First-principles data

Q: What does DFT (PBEsol) give for tetragonal ordered Sc0.5In0.5N [I41/amd] (P = 2.5 GPa)?
A: The volume per atom is 12 Å³/atom.

Task: estimate the r2SCAN meta-GGA result for BaCdAsH [P4/nmm].
Answer: elastic constant C33 42.77 GPa, elastic constant C44 29.45 GPa, ν (Hill average) 0.240, polycrystalline longitudinal sound velocity 3.564 km s⁻¹, transverse acoustic velocity v_T in polycrystalline form 2.085 km s⁻¹ and elastic-constant Debye temperature T_D 240.9 K

Task: estimate the PET-OMat-S+D3(BJ) (machine-learned potential) result for tetragonal RbKLi2Te2 [P4mm].
Answer: minimum optical phonon frequency ω_min at the Γ point (imaginary modes negative) 65.41 cm⁻¹

Task: estimate the DFT (PBEsol) result for ScGa2AlN4 [Amm2].
Answer: hole conductivity effective mass (directional harmonic mean) 1.666 m_e, Hill-averaged shear modulus G_H 73.74 GPa, VRH Young's modulus 193.9 GPa, ν (Hill average) 0.315 and polycrystalline longitudinal sound velocity 7.637 km s⁻¹